DFT results

We ran r²SCAN on triclinic Rh₅V₃Ba (P1̄) and found that its average volume per atom is 17.8 Å³ per atom. We ran r²SCAN on monoclinic Cr₇Ge (C2/m) and found that its average volume per atom is 13.6 Å³ per atom. We ran r²SCAN on monoclinic Y₂Si₅ (Cm) and found that its average volume per atom is 19.9 Å³ per atom. When Sc3InSe6 (Fdd2) is calculated with r2SCAN+rVV10, the average volume per atom is 24.5 Å³ per atom. We ran r2SCAN+rVV10 on tetragonal AlAg₅S₄ (P4̄2₁c) and found that its average volume per atom is 19.5 Å³ per atom. We ran r2SCAN+U+rVV10 on FeZrF7 (Fddd) and found that its average volume per atom is 12.7 Å³ per atom. When PtAlNbO6 (Pnc2) is calculated with r²SCAN, the average volume per atom is 10.3 Å³ per atom. We ran r2SCAN+rVV10 on monoclinic MoSi₂O₇ (P2₁) and found that its average volume per atom is 12.9 Å³ per atom. We ran r²SCAN on trigonal MgB₃N₃Se (P3̄) and found that its average volume per atom is 14.3 Å³ per atom. We ran r²SCAN on rhombohedral Bi₄SnCa₄ (R3m) and found that its average volume per atom is 33.6 Å³ per atom. When triclinic ScAuO (P1̄) is calculated with r²SCAN, the average volume per atom is 14.8 Å³ per atom. We ran r2SCAN+rVV10 on orthorhombic ZrPdF₈ (Cccm) and found that its average volume per atom is 15.3 Å³ per atom.